[PBEsol on r2SCAN geometries] HfB2 (P6/mmm), Rh migration by the vacancy mechanism, on Hf's site, paired with a vacancy of Hf (remark: the same calculation in r2SCAN missed its lab check; may not be converged with the cell's size): activation energy of diffusion at a fixed vacancy concentration = 4.69 eV
[optB86b-vdW on r2SCAN geometries] RhAl (#221), calcium diffusing by the vacancy mechanism, on Al's site, paired with a vacancy of Al (remark: the same calculation in r2SCAN missed its lab check; an upper bound): activation energy of diffusion at a fixed vacancy concentration = 1.89 eV
[optB86b-vdW on r2SCAN geometries] ZrC (#225), niobium diffusing by the vacancy mechanism, on Zr's site, paired with a vacancy of Zr (remark: the same calculation in r2SCAN missed its lab check; a lower path may be missing; may be too low, as another hop didn't converge): activation energy of diffusion at a fixed vacancy concentration = 5.03 eV
[PBEsol on r2SCAN geometries] Ni2Si (Pnma), Zn migration by the vacancy mechanism, on Ni's site, paired with a vacancy of Ni, axes b < a < c (remark: the same calculation in r2SCAN missed its lab check): activation energy of diffusion at a fixed vacancy concentration = 1.13 eV